Simulation summary

| compound | symmetry | case | theory | volume [Å³/atom] |
|---|---|---|---|---|
| ZnMgGeS4 | I-4, tetragonal | under uniaxial strain of +2.4% in the [110] direction | DFT (PBEsol) | 21 |
| MgSiAsP | I212121, orthorhombic | - | MACE-MPA-0 (machine-learned potential) | 22 |
| Ca6SeS4 | C2/m | - | MACE-MPA-0+D3(BJ) (machine-learned potential) | 25 |
| SbAs3S2Se4 | Cm, monoclinic | - | HSE06+D3(BJ) | 22 |